Calculated properties

When HCOOH* dissociating to HCO* + OH* on Rh(211) carrying 1.7 preadsorbed (EtCp) per square nanometre (in-plane cell area 1.78 nm²) is calculated with rev-vdW-DF2 (remark: this method missed its lab check on clean surfaces' barriers; any barrier to entering the layer is left out), the E$_{a}$,app (from the gas-phase reactant) is -0.41 eV.
When HCOOH(a) → CHOH(a) + O(a) on Ru(10$\bar{1}$5) precovered with 0.6 p-cymene/nm² (1.69 nm² cell, cymene: p-cymene) is calculated with optB88-vdW//rev-vdW-DF2 (remark: the same calculation in rev-vdW-DF2 missed its lab check on clean surfaces' barriers; the barrier may be far too high, as the path may not begin at the reactant's lowest pose; the search may have missed a lower arrangement of the layer; any barrier to entering the layer is left out), the E$_{a}$,app (from the gas-phase reactant) is -0.50 eV.
When the reaction MoO2(acac)2* → MoO(acac)2* + O* on Mo(321) precovered with 5.4 CH3 per nm² (1.67 nm² cell, acac: acetylacetonate) is calculated with RPBE//rev-vdW-DF2 (remark: the barrier may be far too high, as the path may not begin at the reactant's lowest pose; the layer rearranges into a higher form than its reference, and a lower one may exist; the search may have missed a lower arrangement of the layer), the E$_{a}$,app (from the gas-phase reactant) is 0.85 eV.
We ran RPBE//rev-vdW-DF2 on the reaction Ir(C2H4)2(Cp)* → Ir(cyclo[CCHCHCHCH])(C2H4)2* + H* on Ir(111) precovered with 5.6 CO per nm² (in-plane cell area 1.61 nm²) (remark: any barrier to entering the layer is left out) and found that its E$_{a}$,app (from the gas-phase reactant) is 1.44 eV.
We ran RPBE//rev-vdW-DF2 on the reaction Al(N(CH3)2)3* → Al(N(CH3)2)2* + N(CH3)2* on Al-terminated θ-CuAl2(001) precovered with 2.2 hfac per nm² (1.83 nm² cell, hfac: hexafluoroacetylacetonate) (remark: the layer has a lower arrangement that the search missed; the surface itself rearranges; the layer rearranges into a higher form than its reference, and a lower one may exist; the search may have missed a lower arrangement of the layer) and found that its E$_{a}$,app (from the gas-phase reactant) is 3.41 eV.
When SiHCl$_{3}$* → SiCl$_{3}$* + H* over Si-terminated TaSi$_{2}$(10$\bar{1}$2) in the presence of 7.9 CH$_{3}$O per nm² (in-plane cell area 1.53 nm²) is calculated with optB88-vdW//rev-vdW-DF2 (remark: the same calculation in rev-vdW-DF2 missed its lab check on clean surfaces' barriers; the layer has a lower arrangement that the search missed; the surface itself rearranges; counts from the reactant's rearranged layer; the search may have missed a lower arrangement of the layer; may include a further rebuilding of the surface; the barrier may be too low, as DFT didn't follow the whole path), the E$_{a}$,app (from the gas-phase reactant) is -0.09 eV.
We ran RPBE//rev-vdW-DF2 on the reaction Co(iPr-dad)2* → Co(CH3CH(CH3)NCHCNCH(CH3)CH3)(iPr-dad)* + H* on Si-terminated CoSi2(111) precovered with 4.0 CH3 per nm² (1.49 nm² cell, iPr-dad: 1,4-diisopropyl-1,4-diazabutadiene) (remark: the layer rearranges into a higher form than its reference, and a lower one may exist; any barrier to entering the layer is left out) and found that its E$_{a}$,app (from the gas-phase reactant) is 2.11 eV.
We ran r2SCAN+rVV10//rev-vdW-DF2 on the reaction Si3H8* → SiH3SiHSiH3* + H* on Ru/Si-terminated CsCl-type RuSi(110) precovered with 7.2 Cl per nm² (0.97 nm² cell) (remark: the same calculation in rev-vdW-DF2 missed its lab check on clean surfaces' barriers; the barrier may be too high, as the path starts above the reactants' lowest state; the surface itself rearranges; any barrier to entering the layer is left out) and found that its E$_{a}$,app (from the gas-phase reactant) is -1.16 eV.
When the surface reaction Si$_{3}$H$_{8}$* → SiH$_{3}$SiH$_{2}$SiH$_{2}$* + H* over MnP-structured RhSi(011), Si-terminated, axes b < a < c, with a preadsorbed F density of 10.1 per nm² (in-plane cell area 1.58 nm²) is calculated with RPBE//rev-vdW-DF2 (remark: the layer has a lower arrangement that the search missed; the surface itself rearranges; counts from the reactant's rearranged layer; may include a further rebuilding of the surface; a lower path, on which other bonds change too, may exist; the barrier may be too low, as DFT didn't follow the whole path; any barrier to entering the layer is left out; DFT didn't follow the whole path), the E$_{a}$,app (from the gas-phase reactant) is 0.92 eV.
We ran r2SCAN+rVV10//rev-vdW-DF2 on the reaction Al(N(CH3)2)3* → Al(N(CH3)2)2* + N(CH3)2* on Al-terminated RuAl(100) precovered with 3.1 N(CH3)2 per nm² (in-plane cell area 1.61 nm²) (remark: the same calculation in rev-vdW-DF2 missed its lab check on clean surfaces' barriers; the layer rearranges into a higher form than its reference, and a lower one may exist; the search may have missed a lower arrangement of the layer; any barrier to entering the layer is left out) and found that its E$_{a}$,app (from the gas-phase reactant) is -1.65 eV.
We ran rev-vdW-DF2 on the reaction Mo((CH3)3CN)2(N(CH3)2)2* → Mo(CH3C(CH2)(CH3)N)((CH3)3CN)(N(CH3)2)2* + H* on Si-terminated tetragonal MoSi2(112) precovered with 19.4 Mo per nm² (in-plane cell area 1.65 nm²) (remark: this method missed its lab check on clean surfaces' barriers) and found that its E$_{a}$,app (from the gas-phase reactant) is -5.48 eV.
When NbF$_{5}$(a) → NbF$_{4}$(a) + F(a) on Si-terminated NbSi$_{2}$(10$\bar{1}$2) predosed to a coverage of 7.8 Cl atoms/nm² (in-plane cell area 1.53 nm²) is calculated with RPBE//rev-vdW-DF2 (remark: the layer has a lower arrangement that the search missed; the surface itself rearranges; counts from the reactant's rearranged layer; any barrier to entering the layer is left out), the E$_{a}$,app (from the gas-phase reactant) is 1.26 eV.